First-principles data

formula & symmetry & case & theory & remark & result & measured \\
\hline
C3H6O & P21/c & at 3 GPa & r2SCAN+rVV10 & - & directional harmonic mean hole mass ⟨1/m_h*⟩⁻¹ 4.144 mₑ & - \\
GaTaO4 & C2/m & - & OFR2 & - & directional harmonic mean hole mass ⟨1/m_h*⟩⁻¹ 2.695 mₑ & - \\
orthorhombic NbBiO4 & Cmc21, #36 & under uniaxial strain of -2% in the [100] direction & r2SCAN & - & directional harmonic mean hole mass ⟨1/m_h*⟩⁻¹ 1.616 mₑ; strain energy per atom 4.981 meV atom⁻¹; uniaxial stress (tension positive) -5.553 GPa & - \\
triclinic C4H6Cl10Ge4 & P-1, #2 & - & MS0 & - & directional harmonic mean hole mass ⟨1/m_h*⟩⁻¹ 1.986 mₑ & - \\
monoclinic LiH3O2 & C2/m, #12 & biaxially strained by -0.75% in the (001) plane & r2SCAN+D4 & - & directional harmonic mean hole mass ⟨1/m_h*⟩⁻¹ 3.268 mₑ & - \\
AgHgSI & Pmma & +1.6% biaxial strain in the (001) plane & SCAN & doubtful & directional harmonic mean hole mass ⟨1/m_h*⟩⁻¹ 1.435 mₑ & - \\
orthorhombic GeClF3 & Cmc21, #36 & under 3 GPa pressure & PBEsol+D3(BJ) & doubtful & directional harmonic mean hole mass ⟨1/m_h*⟩⁻¹ 2.763 mₑ & - \\
triclinic C22H24S2 & P-1, #2 & - & HSE06+D3 & doubtful & directional harmonic mean hole mass ⟨1/m_h*⟩⁻¹ 3.932 mₑ & - \\
orthorhombic C2N2S3 & Pnma, #62 & keeping the C2N2Se3 lattice & r2SCAN+D3(BJ) & doubtful & directional harmonic mean hole mass ⟨1/m_h*⟩⁻¹ 3.144 mₑ & - \\
Cs5AuO2Te & P4/mmm & +1.5% uniaxial strain along [001], other dimensions held & SCAN+rVV10 & doubtful & directional harmonic mean hole mass ⟨1/m_h*⟩⁻¹ 1.980 mₑ & - \\
monoclinic C3H6S & P21/c, #14 & - & LDA & doubtful & directional harmonic mean hole mass ⟨1/m_h*⟩⁻¹ 3.570 mₑ & - \\
orthorhombic BiAuCs2 & Cmcm, #63 & - & SG4 & - & directional harmonic mean hole mass ⟨1/m_h*⟩⁻¹ 1.176 mₑ & - \\
orthorhombic Ga2PbSe2Te2 & Cccm, #66 & - & SCAN+rVV10 & - & directional harmonic mean hole mass ⟨1/m_h*⟩⁻¹ 0.476 mₑ & - \\
orthorhombic InS & Pnnm, #58 & under uniaxial strain of -3% in the [100] direction & TASK & - & directional harmonic mean hole mass ⟨1/m_h*⟩⁻¹ 0.657 mₑ & - \\
trigonal Al6Se5S & P3m1, #156 & under 2 GPa pressure & TASK & - & directional harmonic mean hole mass ⟨1/m_h*⟩⁻¹ 0.527 mₑ & - \\
tetragonal CrCa2O3Br & P4/nmm, #129 & - & r2SCAN+D3(BJ) & not the ground state & directional harmonic mean hole mass ⟨1/m_h*⟩⁻¹ 2.972 mₑ; arithmetic mean of the Voigt and Reuss shear moduli 43.50 GPa; Hill Young's modulus E_H 104.8 GPa; single-crystal elastic constant C11 204.9 GPa; single-crystal elastic constant C12 57.83 GPa; single-crystal elastic constant C13 25.52 GPa & - \\
tetragonal Ti2LaNaO6 & P4/mmm, #123 & biaxially strained by -2% in the (100) plane & r2SCAN & doubtful & directional harmonic mean hole mass ⟨1/m_h*⟩⁻¹ 1.209 mₑ & - \\
monoclinic C3HClTe3 & P21/c, #14 & - & PBEsol+D3 & - & directional harmonic mean hole mass ⟨1/m_h*⟩⁻¹ 1.259 mₑ & - \\
cubic perovskite TaRbO3 & - & keeping the KTaO3 lattice & rev-vdW-DF2 & doubtful & directional harmonic mean hole mass ⟨1/m_h*⟩⁻¹ 1.339 mₑ & - \\
Hg3Mg4S3Te4 & R3m & - & HLE16 & doubtful: the gap is so narrow that the bands may be inverted & directional harmonic mean hole mass ⟨1/m_h*⟩⁻¹ 0.281 mₑ & - \\
monoclinic C6HI2N3O6 & C2, #5 & under 1.5 GPa pressure & PBEsol+D3(BJ) & doubtful & directional harmonic mean hole mass ⟨1/m_h*⟩⁻¹ 2.420 mₑ & - \\
K2CdSiTe4 & Fmm2 & +2.25% biaxial strain in the (010) plane, other dimensions held & r2SCAN & - & directional harmonic mean hole mass ⟨1/m_h*⟩⁻¹ 0.657 mₑ; strain energy per atom 5.051 meV atom⁻¹; mean biaxial stress (tension positive) 1.023 GPa & - \\
rhombohedral AlYCO & R-3m, #166 & ε = -2.4% along [11-20], all other strain components zero & vdW-DF-C09 & - & directional harmonic mean hole mass ⟨1/m_h*⟩⁻¹ 0.428 mₑ & - \\
monoclinic ordered Mo0.75W0.25Se3 & Cm, #8 & - & SCAN+rVV10 & doubtful: the gap is so narrow that the bands may be inverted & directional harmonic mean hole mass ⟨1/m_h*⟩⁻¹ 0.428 mₑ & - \\
tetragonal ZnBa3As2O & P4/mmm, #123 & under 0.5 GPa pressure & GLLB-SC & - & directional harmonic mean hole mass ⟨1/m_h*⟩⁻¹ 0.376 mₑ & - \\
Na2InGaSe4 & I-4 & - & r2SCAN & - & directional harmonic mean hole mass ⟨1/m_h*⟩⁻¹ 0.555 mₑ; arithmetic mean of the Voigt and Reuss shear moduli 8.84 GPa; Hill Young's modulus E_H 24.06 GPa; single-crystal elastic constant C11 57.79 GPa; single-crystal elastic constant C12 24.71 GPa & - \\
Si & C2/m & +1.2% biaxial strain in the (010) plane & WC & - & directional harmonic mean hole mass ⟨1/m_h*⟩⁻¹ 0.245 mₑ & unstrained Si (Fd-3m): hole mass = 0.54 m_e \\
triclinic P8Se11O & P1, #1 & - & rev-vdW-DF2 & doubtful & directional harmonic mean hole mass ⟨1/m_h*⟩⁻¹ 0.923 mₑ & - \\
trigonal Zn4CdMgSe6 & P3m1, #156 & - & GLLB-SC & - & directional harmonic mean hole mass ⟨1/m_h*⟩⁻¹ 0.441 mₑ & - \\
AgNCO & R3m & on the lattice of NaNCO & r2SCAN & - & directional harmonic mean hole mass ⟨1/m_h*⟩⁻¹ 1.133 mₑ & - \\
monoclinic Al2Ga4P3As3 & Pm, #6 & under uniaxial strain of +2.4% in the [100] direction & PBEsol+D3(BJ) & - & directional harmonic mean hole mass ⟨1/m_h*⟩⁻¹ 0.177 mₑ & - \\
rhombohedral ordered Hg0.2Cd0.8Te & R3m, #160 & - & LDA & doubtful: the gap is so narrow that the bands may be inverted & directional harmonic mean hole mass ⟨1/m_h*⟩⁻¹ 0.070 mₑ & - \\